First-principles data

gallium mononitride (GaN) [P63mc], Ga recoil, wurtzite structure, bonded to 4 N, 192-atom cell at 0 K, kicked along [0.91 -0.22 -0.69 -1], 48° from pointing at a bonded neighbour, on a line that passes 0.9 Å from the N atom 4.5 Å ahead | r2SCAN molecular dynamics (remark: not checked against measurements) | Ed (any lasting lattice damage) 28.4 eV | TDE for Frenkel pair production (PKA or any other atom) 28.4 eV
indium monophosphide (InP) [F-43m], In recoil, bonded to 4 P, 144-atom cell at 0 K, kicked along [0.34 0.92 -1], 49° from pointing at a bonded neighbour, on a line that passes 1.0 Å from the In atom 4.0 Å ahead | r2SCAN molecular dynamics (remark: not checked against measurements) | Ed (any lasting lattice damage) 13.7 eV | TDE for Frenkel pair production (PKA or any other atom) 13.7 eV